First-principles data

r²SCAN + spin-orbit coupling run on ordered Ta0.5Nb0.5Co2 [F-43m] finished: spin magnetisation = 0.97 T
r²SCAN+U+rVV10 run on TlVF2 [R-3m] finished: interband ε2 (0.5 eV) = 0.26, interband ε2 (0.75 eV) = 1.4, interband ε2 (1 eV) = 3.9, interband ε2 (1.25 eV) = 4.0, interband ε2 (1.5 eV) = 3.9, interband ε2 (2 eV) = 3.1